First-principles data

Calculations on ScMn₂AlAs in I4mm with r2SCAN yield an electronic DOS in a window of about ±0.2 eV centered on the Fermi energy of 0.543 states/eV per atom, a spin polarisation near the Fermi level of -24.81 % and a largest single-site spin moment (m_max) of 2.642 Bohr magnetons. Calculations on CaZnTe₂ in R3̄m with PBEsol yield an E_f of -0.81 eV/atom.